{"formula": "Mo₃Cu", "sg": "P2/m, #10", "xc": "EAM (force field)", "bulk modulus [GPa]": 176}
{"formula": "CaAg₅In", "sg": "I4̄m2, #119", "xc": "DFT-PBEsol", "bulk modulus [GPa]": 84}
{"formula": "ZrV₅", "sg": "Cmmm, #65", "xc": "PET-OMat-S (machine-learned potential)", "bulk modulus [GPa]": 137}
{"formula": "CaAgCl3", "sg": "P-31m", "xc": "DFT-PBEsol", "bulk modulus [GPa]": 20}
{"formula": "CuAsN₂", "sg": "I4̄2d, #122", "xc": "GAM", "bulk modulus [GPa]": 132}
{"formula": "Sc3CuIn3Si2", "sg": "P-62m", "xc": "PET-OMAD-S (machine-learned potential)", "bulk modulus [GPa]": 91}
{"formula": "TiNbNi2Zn2", "sg": "P-3m1", "xc": "DFT-HSE06", "bulk modulus [GPa]": 159}
{"formula": "YScInN₃", "sg": "I4mm, #107", "xc": "PET-OMat-S (machine-learned potential)", "bulk modulus [GPa]": 160}